| compound | system | method | remark | lattice thermal conductivity at 300 K with defect scattering from force-constant changes only (defect mass neglected) [W/m-K] |
|---|---|---|---|---|
| zinc-blende SiC | interstitial platinum atom (Pt<sub>i</sub>), charge +2, defect conc. 1E20 cm-3, w/o free-carrier scattering | HSE06 (partly with r2SCAN force constants) + T-matrix and Boltzmann transport | the same calculation in r2SCAN missed its lab check on dopants that give free carriers; the defect's scattering is probably a little low; may not be converged in the phonon mesh; from a small supercell, whose images affect the defect strongly | 249 |